Calculated properties

formula, symmetry, theory, Debye temperature from elastic wave velocities [K]
Hf4C3N, No. 65, DFT (PBEsol), 567.6